With transition-state theory on rev-vdW-DF2//r2SCAN+rVV10, we obtain for the reaction O-H* + AlMe2(OiPr) → O-AlMe(OiPr)* + CH4 (first ligand exchange) on hydroxylated monoclinic ZrO2(001), with 7.5 bridging OH per nm² (1.07 nm² cell) (remark: r2SCAN+rVV10 missed its lab check on barriers) a log10 of the rate coefficient in s⁻¹ for crossing the barrier out of the adsorbed state at 100 °C of 5.1, a log10 of the rate coefficient in s⁻¹ for crossing the barrier out of the adsorbed state at 200 °C of 6.7, a log10 of the rate coefficient in s⁻¹ for crossing the barrier out of the adsorbed state at 300 °C of 7.8 and a log10 of the rate coefficient in s⁻¹ for crossing the barrier out of the adsorbed state at 400 °C of 8.5. With ωB97M-V//r2SCAN+rVV10, we obtain for the ligand transfer O* + Htfac → O-H* + tfac* (tfac = trifluoroacetylacetonate), which hands tfac to a top Si atom (originally bonded to 4 O) on amorphous SiO2 presenting 1.4 free OH per nm² (1.45 nm² supercell) (remark: not checked against measurements; one patch of a glass that a learned potential made; the site is in a strained three-membered ring; the surface is metastable, as it has a lower form) a barrier height measured from the adsorbed state of 0.68 eV, a TS energy relative to separated reactants of 0.03 eV and an overall barrier (largest rise from any state to a later one) of 0.68 eV. With transition-state theory on r2SCAN+rVV10, we obtain for the reaction Ta(NMe2)5 → Ta(NMe2)4* + NMe2* (Ta(NMe2)5 = pentakis(dimethylamido)tantalum) at a full inhibitor layer of (dimethylamino)trimethylsilane (bound by SiMe3(NMe2) → SiC5H14N* + ½ H2; 1.9 per nm²), less one molecule per cell, on bare (0001) face of ruthenium (surface cell area 1.57 nm², p = 10 Pa) (remark: not checked against measurements; an unconfirmed saddle; the product can fall back, so it assumes a further step that takes 1 s; with estimated vibrations) a log10 of the site-normalized net reaction rate in s⁻¹ at 150 °C, with competing channels neglected of -3.9, a log10 of the site-normalized net reaction rate in s⁻¹ at 250 °C, with competing channels neglected of -6.3 and a log10 of the site-normalized net reaction rate in s⁻¹ at 350 °C, with competing channels neglected of -8.3. Calculations on a substitutional Ca impurity in Si (q = +1, S = 1/2, Ca relaxed off-site, no electron-phonon scattering, defect density 1e20 cm⁻³) with r2SCAN + T-matrix and Boltzmann transport (remark: this method missed its lab check on dopants that give free carriers; leaves out scattering by the defect's spin or reorientation; rough, as its spin state depends on the k-points; rough, as an atom is too loosely held to be harmonic; its structure depends on the supercell's size) yield a κL (300 K, boundary MFP 20 nm) of 11.7 W/m·K, a κL (300 K, boundary MFP 100 nm) of 19.9 W/m·K and a κL (300 K, boundary MFP 1000 nm) of 27.5 W/m·K.